Computed values

Q: What does LDA give for monoclinic Al₅Ga₃N₃As₅ (Cm, No. 8) (+0.5% biaxial strain in the (100) plane)?
A: The theoretical VBM–CBM gap is 0.0 eV.

Task: estimate the WC result for Zr2V3Mn (R-3m).
Answer: theoretical VBM–CBM gap 0.0 eV

Q: What does r²SCAN give for tetragonal TaBiCa₂O₆ (I4/m, No. 87) (at 10 GPa)?
A: The theoretical VBM–CBM gap is 2.7 eV.

Task: estimate the HSE06 result for monoclinic TiNiNa₂O₄ (P2/m, No. 10) (+0.75% biaxial strain in the (100) plane).
Answer: theoretical VBM–CBM gap 2.9 eV

Q: What does SCAN give for HfGe2SiO8 (C2/m)?
A: The theoretical VBM–CBM gap is 3.0 eV.

Task: estimate the GGA-PBEsol result for cubic CoGe₂TeO₆ (Fm3̄m, No. 225).
Answer: theoretical VBM–CBM gap 0.0 eV

Q: What does GGA-PBEsol give for ZrTiNbN3 (Imm2) (-1.6% biaxial strain in the (001) plane)?
A: The theoretical VBM–CBM gap is 0.0 eV.

Q: What does GGA-PBE give for orthorhombic InAuCs₂Cl₆ (Pmn2₁, No. 31) (at 4 GPa)?
A: The theoretical VBM–CBM gap is 1.1 eV.

Q: What does GGA-PBEsol give for monoclinic InSc₄YN₆ (Cm, No. 8) (+2% biaxial strain in the (100) plane, other dimensions held)?
A: The theoretical VBM–CBM gap is 0.4 eV.

Q: What does mBJ give for AlBP2 (Pm) (-0.5% uniaxial strain along [001])?
A: The theoretical VBM–CBM gap is 1.5 eV.

Task: estimate the AM05 result for orthorhombic NiPtSi₂ (Pmn2₁, No. 31) (-0.8% biaxial strain in the (100) plane).
Answer: theoretical VBM–CBM gap 0.0 eV

Task: estimate the PBE0@PBE result for GaAl2PAs2 (P3m1) (+1% biaxial strain in the (0001) plane).
Answer: theoretical VBM–CBM gap 2.7 eV